Computed values

We ran transition-state theory on r2SCAN+rVV10 (no better than guessing on published processes) on the initial uptake of WF6 with no inhibitor on TiN(111) with a monolayer of O occupying the next N sites and an H:O ratio of 1:3 in that layer, versus amorphous SiO2 with 4.1 OH per nm² (under 10 Pa of precursor) (remark: this method missed its lab check on sticking probabilities; first steps on ideal surfaces, not a film's selectivity; one patch of a glass that a learned potential made; the slab has a lower form; this approach missed its lab check on selectivity) and found that its log10 of the uptake rate on oxidised TiN over that on SiO2 at 250 °C is 3.8, its log10 of the uptake rate on oxidised TiN over that on SiO2 at 400 °C is 3.3 and its log10 of the uptake rate on oxidised TiN over that on SiO2 at 550 °C is 3.0.